Simulation summary

At the a hydrogen-like model (on r2SCAN+rVV10's band mass) level, F on O's site in KSbO3 (space group Fd-3m) (remark: a hydrogen-like estimate) shows a deepest defect transition level measured from the nearer of the VBM and CBM (HSE06) of 0.03 eV and a dopant donor level below the CBM (HSE06) of 0.03 eV.
According to the study of a defect in HSE06 (with r2SCAN's lattice and size correction), Ta_Si in 2H-silicon carbide has a deepest defect transition level measured from the nearer of the VBM and CBM (HSE06) of 0.76 eV and a tantalum donor binding energy below the conduction band edge with the HSE06 hybrid functional of 0.76 eV.
According to the study of a defect in HSE06 (with r2SCAN's lattice and size correction), vanadium replacing zinc in zinc oxide has a deepest defect transition level measured from the nearer of the VBM and CBM (HSE06) of 1.18 eV.
According to a hydrogen-like model (on r2SCAN+rVV10's band mass), Zr_Bi in Bi2SnS4 (space group R-3m, no. 166) (remark: a hydrogen-like estimate) has a deepest defect transition level measured from the nearer of the VBM and CBM (HSE06) of 0.00 eV and a zirconium donor binding energy below the conduction band edge with the HSE06 hybrid functional of 0.00 eV.
According to the study of a defect in HSE06 (with r2SCAN's lattice and size correction), interstitial Fe in zinc-blende InP (space group F-43m) has a deepest defect transition level measured from the nearer of the VBM and CBM (HSE06) of 0.63 eV.
According to the study of a defect in HSE06 (with r2SCAN+rVV10's lattice and size correction), interstitial Sb in SbAsSe3 (space group Pnma) has a deepest defect transition level measured from the nearer of the VBM and CBM (HSE06) of 0.25 eV.
At the the study of a defect in HSE06 (with r2SCAN's lattice and size correction) level, F_O in TiSn2O6 (space group P42/mnm, no. 136) shows a deepest defect transition level measured from the nearer of the VBM and CBM (HSE06) of 0.32 eV and a dopant donor level below the CBM (HSE06) of 0.32 eV.
At the the study of a defect in HSE06 (with r2SCAN+rVV10's lattice and size correction) level, Ta on Si's site in Cd2SnSiAs4 (space group I-4) shows a deepest defect transition level measured from the nearer of the VBM and CBM (HSE06) of 0.09 eV and a tantalum donor binding energy below the conduction band edge with the HSE06 hybrid functional of 0.09 eV.
According to a hydrogen-like model (on r2SCAN+rVV10's band mass), S_P in Ba3BiP (space group P21/c, no. 14) (remark: a hydrogen-like estimate) has a deepest defect transition level measured from the nearer of the VBM and CBM (HSE06) of 0.01 eV and a sulfur donor binding energy below the conduction band edge with the HSE06 hybrid functional of 0.01 eV.
According to the study of a defect in HSE06 (with r2SCAN+rVV10's lattice and size correction), Cl_S in molybdenum disulfide (space group P63/mmc, no. 194) has a deepest defect transition level measured from the nearer of the VBM and CBM (HSE06) of 0.59 eV and a chlorine donor binding energy below the conduction band edge with the HSE06 hybrid functional of 0.59 eV.
At the the study of a defect in HSE06 (with r2SCAN+rVV10's lattice and size correction) level, Al_i in Ag2CdSiTeSe3 (space group Cm, no. 8) shows a deepest defect transition level measured from the nearer of the VBM and CBM (HSE06) of 0.46 eV.
At the the study of a defect in HSE06 (with r2SCAN's lattice and size correction) level, interstitial Ga in SrNb2O6 (space group P21/c) shows a deepest defect transition level measured from the nearer of the VBM and CBM (HSE06) of 0.96 eV.
According to the study of a defect in HSE06 (with r2SCAN's lattice and size correction), Bi on Be's site in Be2Ge2As3P (space group C2) has a deepest defect transition level measured from the nearer of the VBM and CBM (HSE06) of 0.34 eV.
According to the study of a defect in HSE06 (with r2SCAN's lattice and size correction), interstitial Cu in SnNbO4 (space group Cm) has a deepest defect transition level measured from the nearer of the VBM and CBM (HSE06) of 0.98 eV.
At the the study of a defect in HSE06 (with r2SCAN's lattice and size correction) level, interstitial Zr in Lu2TiO5 (space group Cmcm) shows a deepest defect transition level measured from the nearer of the VBM and CBM (HSE06) of 1.36 eV.
According to the study of a defect in HSE06 (with r2SCAN's lattice and size correction), Ga_i in TmCuW2O8 (space group P2/c, no. 13) (remark: 4f levels left out) has a deepest defect transition level measured from the nearer of the VBM and CBM (HSE06) of 1.10 eV.
At the the study of a defect in HSE06 (with r2SCAN's lattice and size correction) level, H_i in cubic Zn2Ti3O8 shows a deepest defect transition level measured from the nearer of the VBM and CBM (HSE06) of 0.60 eV, a Hi donor depth below the CBM, calculated with the HSE06 hybrid functional of 0.60 eV and a HSE06 formation energy of H_i⁺ at the VBM (H2 gas reference) of -2.74 eV.
According to the study of a defect in HSE06 (on r2SCAN+rVV10's structures), O_N in triazidoheptazine (space group P63/m, no. 176) has a deepest defect transition level measured from the nearer of the VBM and CBM (HSE06) of 1.29 eV and a dopant donor level below the CBM (HSE06) of 1.29 eV.
At the the study of a defect in HSE06 (with r2SCAN's lattice and size correction) level, Hf_Sr in strontium indate (space group Pnma, no. 62) shows a deepest defect transition level measured from the nearer of the VBM and CBM (HSE06) of 0.21 eV.
At the the study of a defect in HSE06 (on r2SCAN's structures) level, F on O's site in Ba2Zr3Nb4O18 (space group P21/c) shows a deepest defect transition level measured from the nearer of the VBM and CBM (HSE06) of 0.75 eV and a dopant donor level below the CBM (HSE06) of 0.75 eV.
At the the study of a defect in HSE06 (with r2SCAN's lattice and size correction) level, Ba_K in K4SrU3O12 (space group Im-3m, no. 229) shows a deepest defect transition level measured from the nearer of the VBM and CBM (HSE06) of 1.32 eV and a dopant donor level below the CBM (HSE06) of 1.32 eV.
At the the study of a defect in HSE06 (with r2SCAN's lattice and size correction) level, Sb on Mg's site in karrooite (MgTi2O5) (space group Cmcm) shows a deepest defect transition level measured from the nearer of the VBM and CBM (HSE06) of 1.03 eV.
According to the study of a defect in HSE06 (with r2SCAN's lattice and size correction), Zr_Mg in wolframite-type magnesium molybdate has a deepest defect transition level measured from the nearer of the VBM and CBM (HSE06) of 1.07 eV.
According to a hydrogen-like model (on r2SCAN's band mass), Zr_Y in YTa3N6 (space group P21/m, no. 11) (remark: a hydrogen-like estimate) has a deepest defect transition level measured from the nearer of the VBM and CBM (HSE06) of 0.00 eV and a zirconium donor binding energy below the conduction band edge with the HSE06 hybrid functional of 0.00 eV.
According to a hydrogen-like model (on r2SCAN's band mass), Te_P in BeGeAsP (space group Cc, no. 9) (remark: a hydrogen-like estimate) has a deepest defect transition level measured from the nearer of the VBM and CBM (HSE06) of 0.04 eV and a tellurium donor binding energy below the conduction band edge with the HSE06 hybrid functional of 0.04 eV.
At the a hydrogen-like model (on r2SCAN's band mass) level, Si_Ga in InGaN2 (space group I-42d, no. 122) (remark: a hydrogen-like estimate) shows a deepest defect transition level measured from the nearer of the VBM and CBM (HSE06) of 0.01 eV and a silicon donor binding energy below the conduction band edge with the HSE06 hybrid functional of 0.01 eV.
At the a hydrogen-like model (on r2SCAN's band mass) level, Zr_Sc in LaScSe3 (space group Pnma, no. 62) (remark: a hydrogen-like estimate) shows a deepest defect transition level measured from the nearer of the VBM and CBM (HSE06) of 0.01 eV and a zirconium donor binding energy below the conduction band edge with the HSE06 hybrid functional of 0.01 eV.
According to the study of a defect in HSE06 (with r2SCAN's lattice and size correction), Mg_i in ZrTi2O6 (space group P1, no. 1) has a deepest defect transition level measured from the nearer of the VBM and CBM (HSE06) of 0.79 eV.
At the the study of a defect in HSE06 (with r2SCAN's lattice and size correction) level, Se_As in Zn2SnSiAs4 (space group I-4, no. 82) shows a deepest defect transition level measured from the nearer of the VBM and CBM (HSE06) of 0.01 eV and a selenium donor binding energy below the conduction band edge with the HSE06 hybrid functional of 0.01 eV.
According to the study of a defect in HSE06 (with r2SCAN+rVV10's lattice and size correction), Si_Al in AlNbBr8 (space group Cmcm, no. 63) has a deepest defect transition level measured from the nearer of the VBM and CBM (HSE06) of 0.76 eV and a dopant donor level below the CBM (HSE06) of 0.76 eV.
At the the study of a defect in HSE06 (with r2SCAN+rVV10's lattice and size correction) level, interstitial Al in In2Te5(I) (space group Cc) shows a deepest defect transition level measured from the nearer of the VBM and CBM (HSE06) of 0.72 eV.
At the a hydrogen-like model (on r2SCAN+rVV10's band mass) level, Cl_S in β-tin monosulfide (remark: a hydrogen-like estimate) shows a deepest defect transition level measured from the nearer of the VBM and CBM (HSE06) of 0.00 eV and a chlorine donor binding energy below the conduction band edge with the HSE06 hybrid functional of 0.00 eV.